First-principles data

Compound; Space group; Functional; Plasma frequency [eV]; Rms Fermi velocity [×10⁵ m/s]; Resistivity times mean free path [×10⁻¹⁶ Ω m²]; Spin polarisation of current [%]
TiCoRhSn; F-43m; r2SCAN meta-GGA; 1.32; 2.34; 67.5; 100